Computed values

Calculations on Nb2TaGe6 (space group C222, orthorhombic) with DFT-HSE06 (remark: doubtful: it includes the strain energy of another functional's geometry) yield an energy of formation of -0.37 eV per atom. Calculations on a neutral N-on-C antisite in CoCN2 (space group P63/mmc) (32-atom cell) with PBEsol+DMFT yield a largest lasting moment of a d shell in the paramagnet of 0.383 μB and a largest instantaneous moment of a d shell of 1.382 μB.